Calculated properties

antipolar o-ZrO2 (Pbca) with 3.12% anion-site N doping compensated by V_O on 1.56% of O sites, supercell of Zr32O61N2, σij = 0 for all components | r²SCAN+rVV10 | volume per cation: 33.81 Å3
4-layer stack of BN in Ab Bc Ca Ab stacking, bottom-up stacking notation, uppercase anions, clamped-ion calculation with symmetric dual-gate doping and 300 K carriers | r²SCAN+rVV10 (remark: not checked against measurements) | fractional carrier population of layer 3 from the bottom at a p-type doping of 1×10¹³ cm⁻²: 0.05 | fractional carrier population of layer 4 from the bottom at a p-type doping of 1×10¹³ cm⁻²: 0.02 | fractional carrier population of layer 1 from the bottom at a p-type doping of 0.3×10¹³ cm⁻²: 0.88 | fractional carrier population of layer 2 from the bottom at a p-type doping of 0.3×10¹³ cm⁻²: 0.11 | fractional carrier population of layer 3 from the bottom at a p-type doping of 0.3×10¹³ cm⁻²: 0.01 | fractional carrier population of layer 4 from the bottom at a p-type doping of 0.3×10¹³ cm⁻²: 0.00
gaseous ZnCl2(py), name: dichloro(pyridine)zinc | r²SCAN-D4//ωB97X-D3(BJ) (remark: not checked against measurements; an electronic state is unsure) | IE_v: 9.55 eV
free-standing (-111) slab of monoclinic (P21/c) Hf0.5Zr0.5O2 with 8 cation layers, alternating Hf/Zr planes, optimized in-plane lattice constants, areas from the as-cut cell, no adsorbates | r²SCAN+rVV10 (remark: not checked against measurements) | interlayer spacing between cation layers 7 and 8 (numbered from the surface with the higher vacuum level): 3.176 angstrom
an isolated pair of neutral Co and Ag atoms, lowest electronic state found, head-on collision, by centre-of-mass energy | scalar-relativistic CCSD(T) (remark: not checked against measurements) | minimum approach distance at an energy of 1 eV: 1.906 angstrom | minimum approach distance at an energy of 3 eV: 1.783 angstrom | minimum approach distance at an energy of 10 eV: 1.577 angstrom | minimum approach distance at an energy of 300 eV: 0.824 angstrom | minimum approach distance at an energy of 1000 eV: 0.607 angstrom | minimum approach distance at an energy of 3000 eV: 0.4344 angstrom
wurtzite ZnO [P63mc], Ca on Zn's site, in the growth that favours it most, with chemical potentials relative to the elements of -3.13 eV for Ca and 0 eV for Zn | r²SCAN with HSE06 band edges (remark: not checked against measurements) | defect formation energy ΔHD,q (q = 0, EF = EV): 0.61 eV | formation energy for EF in the middle of the band gap: 0.61 eV
polar orthorhombic (Pca21) HfO2 with Sn on 6.25% of the cation sites, stress-free, one quasi-random Hf30Sn2O64 cell, uniform polarization reversal with oxygen crossing the cation planes, through Pbcm | DFT-LDA (remark: not checked against measurements) | activation barrier for ferroelectric switching: 164.2 meV per formula unit | relative energy of the reversed state (initial state = 0, dopants not redistributed): 0.2 meV per formula unit | Psp (half the switching charge along c): 68.6 μC/cm2
Ga-substituted m-phase Hf0.5Zr0.5O2 (P21/c) with a Ga cation fraction of 12.5% and a compensating O-vacancy fraction of 3.12%, epitaxially strained to the (111) plane of the polar phase at +2% biaxial strain, in its own lowest-energy orientation, single Hf14Zr14Ga4O62 SQS | r²SCAN+rVV10 | average transverse effective charge Z*T of Ga: 3.47 e | average transverse effective charge Z*T of Hf: 5.12 e | average transverse effective charge Z*T of Zr: 5.18 e | average transverse effective charge Z*T of O: -2.55 e
gas-phase reaction GeMe3Br → GeMe2Br + Me | ωB97M-V//PBE0-D3(BJ) | reaction enthalpy for bond cleavage at 298 K: 331.9 kJ/mol | free energy change ΔG for the reaction at 298 K, 1 bar: 281 kJ/mol | free energy change ΔG for the reaction at 500 K, 1 bar: 246 kJ/mol | free energy change ΔG for the reaction at 700 K, 1 bar: 211 kJ/mol
the gas-phase dissociation CH2FCN⁺ → CHFCN⁺ + H, parent molecule: fluoroacetonitrile | ωB97M-V//ωB97X-D3(BJ) (remark: not checked against measurements) | dissociation energy D_0: 1.36 eV
Ta(HF)NF3 adsorbed on the N-terminated (10-11) surface of ε-TaN | optB88-vdW//rev-vdW-DF2 (remark: the same calculation in rev-vdW-DF2 missed its lab check; some starts fell apart, so it may be short-lived) | energy of formation from Ta(s), HF(g), NH3(g) and H2(g): -7.87 eV
LuCu2 [Imma], r2SCAN structure, axes a < b < c | LAK | Fermi velocity averaged over the Fermi surface: 6.01 ×10⁵ m/s